r²SCAN predicts that HgPbPd (#139) has a volume of 23.8 Å³/atom.

HSE06 predicts that BiAlO3 (Pbcm) has a calculated least direct gap of 4.42 eV.

GGA-PBE gives B2BeNi (#38) a volume of 7.8 Å³/atom.

r²SCAN predicts that HfI5Na (#70) has a net moment of 0.00 μB/atom.

GGA-PBEsol gives elpasolite F6NaRb2Yb a volume of 17.0 Å³/atom.

As measured, AgCd (Pm-3m) has a formation enthalpy of -10.9 kJ/mol (298 K). r²SCAN predicts that AgCd (#140) has an energy of formation of -0.01 eV/atom.

r²SCAN gives AlMo3Zr2 (#194) a density of 7.69 g/cm³, an energy above competing phases of -10 meV/atom, a cohesive energy of 5.58 eV/atom and a states at Fermi level of 0.79 per eV per atom.

r²SCAN predicts that GdAlF6 (R-3) has a volume of 14.8 Å³/atom.

r²SCAN gives YPt4Ga (P6/mmm) a calculated band gap of 0.00 eV.

r²SCAN predicts that Cu2RaS2 (#69) has a density of 6.05 g/cm³, an energy above competing phases of 73 meV/atom and a cohesive energy of 4.05 eV/atom.

r²SCAN+D4 gives Cl2FSb (#40) a volume of 26.2 Å³/atom.

r²SCAN linear response gives CoCsFeO4 (#82) (transition: Curie) a Curie-Weiss temperature by linear response of -2233 K and a magnon bandwidth by linear response of 306 meV.

r²SCAN+U fit to orders, mean field gives monoclinic lanthanum cobalt manganite (transition: Curie) a mean-field Curie temperature by the fit to orders of 380 K.

r²SCAN gives RhTl (#194) a largest atomic moment of 0.52 μB, a magnetisation of 0.14 T, a size of the spin polarisation at Fermi level of 24 % and a lead of parallel spins over the best other order of 3 meV per magnetic atom.

PBE force theorem, mean field gives NbO6V2 (#136) (transition: Curie) a mean-field Curie temperature by the force theorem of 511 K.

r²SCAN gives K6NiCrS6 (Cm) a net moment of 0.00 μB/atom.